Computed values

According to HSE06, Ca$_3$N$_2$ (space group R$\bar{3}$c) has a lattice thermal conductivity (LTC) along the highest-LTC direction, HSE06-BTE, 300 K of 8.49 W/(m K) and a fraction of bulk lattice thermal conductivity retained at a grain size of 50 nm at 300 K (HSE06) of 59.2 %.

According to r2SCAN+U+rVV10, MoBr2Cl3 (space group P-1) has a calculated band gap E$_g$ of 0.46 eV.

At the r2SCAN level, Cd$_2$Au$_3$Ba (space group Cmcm) shows a mass density of 10.60 g/cc, an energy relative to competing phases of 8 meV per atom, an E$_{coh}$ per atom of 2.92 eV per atom and a density of states at the Fermi level of 0.39 per eV per atom.

According to r2SCAN, Mg3OsO6 (space group R-3) has a maximum magnetic moment on an individual atom of 1.06 μB, a magnetization of 0.22 T, an absolute spin polarisation at the Fermi level of 100 % and a min(E$_{non}$-FM) − E$_{FM}$ of 27 meV per magnetic atom.

According to r2SCAN, SrMgN (space group Cmcm) has a ΔE$_f$ of -0.72 eV per atom.

Experiment gives CaO (Fm-3m) a formation enthalpy of -636 kJ/mol (298 K). At the r2SCAN0 level, rock-salt CaO (space group Fm-3m) shows a ΔE$_f$ of -3.21 eV per atom.

At the r2SCAN, at 300 K with vibrations level, Al$_2$MgSi$_2$ (space group P$\bar{3}$m1) shows a vibrationally corrected r²SCAN volume at 300 K of 19.37 A^3/atom.

At the r2SCAN+U level, CeNiTeO6 (space group P42nm) shows a G of 57 GPa and a Young's modulus of 153 GPa.

At the r2SCAN level, Al$_2$MgGeN$_4$ (space group I$\bar{4}$2m) shows an ε$_∞$ (r2SCAN) of 4.49.

According to Boltzmann equation in the hybrid HSE06, Zn$_2$MgS$_3$ (space group Cmc2$_1$) (temperature: 300) has a mean phonon thermal conductivity at 300 K from Boltzmann transport with the HSE06 hybrid functional of 15.50 W/(m K), a LTC in the most thermally resistive direction at 300 K from the phonon Boltzmann equation at the HSE06 level of 14.42 W/(m K), a lattice thermal conductivity anisotropy ratio κ$_{max}$/κ$_{min}$ at 300 K (BTE, HSE06) of 1.16, a mean frequency-normalised phonon linewidth at 300 K from HSE06 Boltzmann transport of 1.28 % and a wave-like tunneling fraction of κ$_L$ at 300 K from the Boltzmann transport equation with HSE06 of 0.93 %.

At the r2SCAN+rVV10 level, InNi$_2$Dy$_2$ (space group P4/mbm) shows a G of 42 GPa and a Young's modulus of 109 GPa.

At the r2SCAN level, the (10-10) surface of Sr4IrO6 (space group R-3c) shows a surface energy of 1.11 J/m2.

According to r2SCAN, Sc2TiN2 (space group Immm) has a magnetic moment of 0.00 μ_B/atom.

According to PBEsol, with HSE06's band energies, MgGa2SnN4 (space group I-42m) has a share of electron resistivity from LA and TA phonon scattering (nearest 5%) of 15 %, an electron transport lifetime τ$_{tr}$ of 190 fs, a best-axis electron mobility from a full-matrix-element calculation of 1800 cm²/Vs, an abs(S) at n$_e$ = 10¹⁸ cm⁻³ (same model) of 240 μV/K, an electron density-of-states effective mass (HSE06) of 0.18 m₀ and an electron mobility perpendicular to the c axis in a tetragonal, trigonal or hexagonal crystal of 1800 cm²/Vs.

At the r2SCAN+rVV10 level, Ga$_4$Au$_3$La (space group P4/mmm) shows a ΔE$_f$ of -0.53 eV per atom.

According to r2SCAN, NiCr2S4 (space group C2/m) has a mass density of 4.28 g/cc, an energy relative to competing phases of 10 meV per atom and an E$_{coh}$ per atom of 4.24 eV per atom.

At the r2SCAN level, Ga3SiCN3 (space group Pmn21) shows a ΔE$_f$ of -0.58 eV per atom.

At the r2SCAN level, the PtFe$_5$(111) surface (space group Cmmm) shows a WF of 4.09 eV.

According to r2SCAN, Reuss's bound at 300 K, MoTa$_5$ (space group P4/mmm) has a Reuss bulk modulus K$_R$ at 300 K (r2SCAN) of 207.4 GPa.

According to r2SCAN, SrNaB$_{12}$ (space group Fm$\bar{3}$m) has a mass density of 2.76 g/cc, an energy relative to competing phases of 6 meV per atom, an E$_{coh}$ per atom of 5.80 eV per atom and a density of states at the Fermi level of 0.11 per eV per atom.

According to r2SCAN, ZrSc$_4$N$_5$ (space group I4/mmm) has a ΔE$_f$ of -2.16 eV per atom.

At the r2SCAN level, Al$_7$Mg$_6$ (space group R$\bar{3}$m) shows a ΔE$_f$ of -0.01 eV per atom.

At the spin-polarised G0W0@r2SCAN level, VSnO$_4$ (space group Cmmm) (start: r²SCAN) shows a G0W0 quasiparticle energy of the lowest unoccupied d level measured from E$_C$ (r2SCAN start) of 0.00 eV.

According to B3LYP, PbZr2O6 (space group P-31m) has a static dielectric constant ε$_0$ of 27.5.

According to r2SCAN+U, WFe$_2$O$_6$ (space group P4$_2$/mnm) has a bulk elastic modulus of 213 GPa.

According to ensemble Monte Carlo (on r2SCAN's valleys corrected by HSE06, with an input set by hand), TiGeO$_4$ (space group Cmmm) (bands: hse06, direction: fastest, kelvin: 300, field: 100, length: 50, height: 0.05) (remark: with an input chosen by hand) has a v$_{drift}$ (electrons, F = 100 kV/cm) of 0.69 10⁷ cm/s, an average electron energy at 100 kV/cm of 0.072 eV, a transient electron drift velocity averaged over the initial 50 nm at 100 kV/cm of 0.66 10⁷ cm/s and a MC-simulated electron mobility μ$_n$ along the applied field of 110 cm²/Vs.

According to r2SCAN, for the best-conducting or the mean polarisation, ZrNiAl-type SnPdLa (remark: above a zero of ε1 at 0.42 eV that is too damped to count) has an energy of the lowest-lying plasmon mode for the most conducting or the mean polarization of 13.07 eV.

At the r2SCAN+rVV10 level, LiAsF$_6$ (space group R$\bar{3}$) shows a magnetic moment of 0.00 μ_B/atom.

At the r2SCAN level, AgMgY (space group P$\bar{6}$2m) shows a mass density of 5.21 g/cc, an energy relative to competing phases of -23 meV per atom, an E$_{coh}$ per atom of 3.19 eV per atom and a density of states at the Fermi level of 0.81 per eV per atom.

At the r2SCAN+rVV10 level, SnCu$_5$Pt$_6$ (space group Immm) shows a mass density of 15.93 g/cc, an energy relative to competing phases of 1 meV per atom, an E$_{coh}$ per atom of 5.30 eV per atom and a density of states at the Fermi level of 0.37 per eV per atom.

According to r2SCAN, Cu$_2$AgPS$_4$ (space group I$\bar{4}$2m) has a bulk elastic modulus of 78 GPa.

At the AMSET without the carriers' screening of phonons (r2SCAN's bands fitted to HSE06's, with spin-orbit coupling) level, CdBe4Te5 (space group I-4) (temperature: 900, bands: hse06, carriers: electrons, doping: 19) shows an electron mobility at 900 K (AMSET) of 28 cm²/Vs, an electron mobility μ$_e$ at 900 K along the second-highest-mobility axis (AMSET) of 26 cm²/Vs, a ratio of POP to total scattering rate for electrons in the pristine crystal at T = 900 K of 87 %, a polar optical phonon scattering rate of electrons in the pure crystal at 900 K of 105.2 per ps, a μ$_e$ (n = 10¹⁹ cm⁻³, 900 K, AMSET) of 22 cm²/Vs and an AMSET n-type conductivity at 900 K for n = 10¹⁹ cm⁻³ of 36 S/cm.